Simulation summary

pre-reactive complex of the abstraction NbI5 + SiCl3 → NbI4 + SiCl3I in the gas phase, multiplicity = 2; ωB97X-D3(BJ); niobium–iodine distance for the bond that the reaction cleaves 2.64 Å; MBO(Nb–I) for the bond broken during the reaction 1.22; distance between the Si and I atoms that become bonded in the reaction 3.60 Å; Mayer bond order of the Si–I bond formed in the reaction 0.06
the reactant complex of the gas-phase protolysis NbI5 + H2O2 → Nb(OOH)I4 + HI, singlet; ωB97X-D3(BJ); niobium–iodine distance for the bond that the reaction cleaves 2.71 Å; MBO(Nb–I) for the bond broken during the reaction 1.12; hydrogen–oxygen distance for the bond that the reaction cleaves 0.98 Å; MBO(H–O) for the bond broken during the reaction 0.92; distance between the Nb and O atoms that become bonded in the reaction 2.42 Å; Mayer bond order of the Nb–O bond formed in the reaction 0.33